| Crystal | Space group | System | Theory | Remark | Result |
|---|---|---|---|---|---|
| ZnInGaO4 | R3m | Na at the Ga position, ordered model, q = -2, n_def = 1×10²⁰ cm⁻³, without phonon-carrier scattering | PBEsol (partly with r2SCAN force constants) + T-matrix and Boltzmann transport | the same calculation in r2SCAN missed its lab check on dopants that give free carriers; the defect's scattering is probably a little low; the real, disordered material conducts heat much less well | mean phonon-defect scattering rate at 0.5 THz (force-constant perturbation only) 0.027 ns⁻¹; mean phonon-defect scattering rate at 1 THz (force-constant perturbation only) 0.42 ns⁻¹; mean phonon-defect scattering rate at 1.5 THz (force-constant perturbation only) 2.4 ns⁻¹; mean phonon-defect scattering rate at 2 THz (force-constant perturbation only) 33 ns⁻¹; mean phonon-defect scattering rate at 3 THz (force-constant perturbation only) 64 ns⁻¹; mean phonon-defect scattering rate at 4 THz (force-constant perturbation only) 77 ns⁻¹ |
| amorphous SiO2 surface with an OH density of 4.1 nm⁻² | - | full inhibitor layer of octylphosphonic acid (bound by OctPO3H2 + OH* → PC8H18O3* + H2O), 1.45 nm² surface unit cell, packing density 4.1 molecules/nm² | HSE06-D3(BJ)//r2SCAN+rVV10 | r2SCAN+rVV10 missed its lab check on layers' densities and losses; one patch of a glass that a learned potential made; the slab has a lower form | mean ΔE_rxn per molecule -0.93 eV; reaction energy for returning the most weakly bound molecule to the layer -0.86 eV |
| adsorbed H atom on O-precovered Ru(0001), O precoverage 11.8 × 10¹⁴ cm⁻² | - | 1.02 nm² surface supercell | rev-vdW-DF2 | - | adsorbate net charge from Bader charge analysis -0.14 e; work-function difference between the surface with and without the adsorbate -0.02 eV; largest harmonic frequency of the adsorbed species 1204 cm-1 |
| AlMe3-adsorbed Si(111) slab with one Cl atom on each top Si atom | - | undissociated, 0.87 molecules/nm² | r2SCAN+rVV10 | not checked against measurements; counts from the monomer, though the vapour can be largely dimers; at best metastable, as a reacted form is lower in r2SCAN+rVV10 | adsorption energy, negative when adsorption is favourable -0.38 eV |
| M-phase (P21/c) HfO2 (011) film with 8 layers of metal ions and vacuum on both sides | - | with 1 adsorbed HCl per face in a 37 Å² surface unit cell | r2SCAN+rVV10 | not checked against measurements | tensile (+) or compressive (−) surface stress along the cell's 5.09 Å axis -1.73 N/m; surface stress ⊥ 5.09 Å cell edge (+ tensile, − compressive) 1.94 N/m; absolute in-plane shear surface stress parallel to the 5.09 Å cell edge 0.16 N/m |
| beta-Si3N4 | - | Au_{i} diffusion, path: the lowest for long-range travel along one line, charge +1 | r2SCAN | not checked against measurements | lowest principal component of the activation elastic dipole tensor, transition state minus the orientation average of the ground state (positive if the crystal expands) -1.0 eV; middle principal value of the elastic dipole difference between the transition state and the orientational average of the ground state, positive for expansion 0.7 eV; highest principal value of the activation elastic dipole tensor (saddle point minus orientation-averaged ground state, positive for expansion) 0.7 eV |